Calculated properties

ZnAl2O4 spinel, uniaxial [110] strain of -2.25% by rigid-ion Morse (force field) → energy difference ΔE with respect to the unstrained lattice 3.772 meV per atom, uniaxial stress σ (positive in tension) -5.841 GPa